DFT results

Ti substituting for Al at the Σ3 (111)[1-10] symmetric tilt grain boundary in CsCl-type NiAl, one solute atom per 0.57 nm² by r²SCAN (remark: not checked against measurements) => impurity segregation energy at the most favourable site with respect to a substitutional lattice site in bulk NiAl (negative = exothermic) -0.36 eV